formula  case  functional  remark  result
Ge(110) with a monolayer of H (one on each outermost Ge atom)  etch step (*Ge)(*GeH)2Ge• + SF4(g) → (*Ge)(*GeH)2GeF + SF3(g) (the dangling bond taking F from SF4), 1.36 nm² supercell  r²SCAN+rVV10  a structure isn't fully relaxed; its k-points omit Γ, so the gap may be too wide  theoretical electronic band gap of the thin slab model at the end of the step, including surface states, with any evolved gas removed 2.13 eV
β-Si3N4(0001) functionalized with 6.0 NH2 and 6.0 NH per square nanometer  reaction Si-N-H* + WF6 → Si-N-WF5* + HF (next cycle's ligand exchange; following N-H* + SiCl4 → N-SiCl3* + HCl and then N-SiCl3* + NH3 → N-SiCl2(NH2)* + HCl and then N-SiCl2(NH2)* + NH3 → N-SiCl(NH2)2* + HCl and then N-SiCl(NH2)2* + NH3 → N-Si(NH2)3* + HCl; the grafted Si is bonded to one NH of the surface), 1.50 nm² surface cell  r²SCAN+rVV10  -  theoretical E_LUMO − E_HOMO of the thin slab before the step (surface states counted) 3.65 eV; theoretical band gap Eg of the thin slab with surface states at the transition-state geometry 0.74 eV; theoretical gap between the highest occupied and lowest unoccupied levels of the reacted thin slab (surface states included, any gaseous product removed) 1.43 eV
α-cristobalite SiO2(101) surface with 4.9 single silanol groups/nm²  reaction O-Zr(NEtMe)2(OH)* + H2O → O-Zr(NEtMe)(OH)2* + HNEtMe (co-reactant's ligand exchange; following O-H* + Zr(NEtMe)4 → O-Zr(NEtMe)3* + HNEtMe and then O-Zr(NEtMe)3* + H2O → O-Zr(NEtMe)2(OH)* + HNEtMe; the grafted Zr is bonded to one O and one OH of the surface), 1.63 nm² surface cell  r²SCAN+rVV10  -  theoretical E_LUMO − E_HOMO of the thin slab before the step (surface states counted) 3.71 eV; theoretical band gap Eg of the thin slab with surface states at the transition-state geometry 3.93 eV; theoretical gap between the highest occupied and lowest unoccupied levels of the reacted thin slab (surface states included, any gaseous product removed) 4.03 eV
GaN(10-10), with one F on each top Ga and one H on each top N  etch step *GaF + *NH + HF(g) + HF(g) → *GaF-F + *NH-H + HF(g) (HF splitting its H-F bond over GaF and NH, with a second HF as the proton's relay), 0.99 nm² cell  HSE06-D3(BJ)//r²SCAN+rVV10  -  theoretical thin-slab energy gap before the reaction step, taking surface states into account 3.85 eV; highest occupied level of the slab relative to the vacuum level before reaction -8.71 eV; energy of the lowest unoccupied state of the initial slab, referenced to vacuum -4.86 eV; theoretical electronic band gap of the thin slab model at the end of the step, including surface states, with any evolved gas removed 3.79 eV; slab HOMO energy vs. vacuum after reaction, with any gas-phase product removed -8.88 eV; lowest unoccupied energy level of the slab relative to vacuum after the reaction step and removal of any gaseous product -5.09 eV
Si(100)-(2×1), with one H on each dimer atom  etch step (*Si)2(*SiH)Si• + NF3(g) → (*Si)2(*SiH)SiF + NF2(g) (the dangling bond taking F from NF3), 1.18 nm² cell  HSE06-D3(BJ)//r²SCAN+rVV10  its k-points omit Γ, so the gap may be too wide  theoretical thin-slab energy gap before the reaction step, taking surface states into account 1.48 eV; highest occupied level of the slab relative to the vacuum level before reaction -5.30 eV; energy of the lowest unoccupied state of the initial slab, referenced to vacuum -3.82 eV; theoretical energy gap Eg of the thin slab with its surface states at the transition state 1.32 eV; theoretical electronic band gap of the thin slab model at the end of the step, including surface states, with any evolved gas removed 2.09 eV; slab HOMO energy vs. vacuum after reaction, with any gas-phase product removed -5.70 eV
F/H-terminated AlN(10-10) (one F per surface Al, one H per surface N)  etch step *NH + HI(g) → I (on 1 Al) + *NH-H (HI splitting its H-I bond), 0.93 nm² supercell  HSE06-D3(BJ)//r²SCAN+rVV10  -  theoretical thin-slab energy gap before the reaction step, taking surface states into account 6.05 eV; highest occupied level of the slab relative to the vacuum level before reaction -9.18 eV; energy of the lowest unoccupied state of the initial slab, referenced to vacuum -3.14 eV; theoretical energy gap Eg of the thin slab with its surface states at the transition state 4.37 eV; theoretical post-reaction thin-slab bandgap (products adsorbed, surface states included) 4.60 eV
hydroxylated α-phase Al2O3(0001) at 15.3 bridging OH per nm²  reaction O-TaCl4* + H2O → O-TaCl3(OH)* + HCl (co-reactant's ligand exchange; following O-H* + TaCl5 → O-TaCl4* + HCl; the grafted Ta is bonded to one O and two OH of the surface), 1.37 nm² surface cell  HSE06-D3(BJ)//r²SCAN+rVV10  -  theoretical E_LUMO − E_HOMO of the thin slab before the step (surface states counted) 4.32 eV; highest occupied level of the slab relative to the vacuum level before the reaction -7.66 eV; E_LUMO of the slab vs. vacuum (before the step) -3.34 eV; theoretical band gap Eg of the thin slab with surface states at the transition-state geometry 3.81 eV; theoretical gap between the highest occupied and lowest unoccupied levels of the reacted thin slab (surface states included, any gaseous product removed) 4.77 eV; energy of the slab's highest occupied state with respect to vacuum after reaction and desorption of any gaseous byproduct -7.76 eV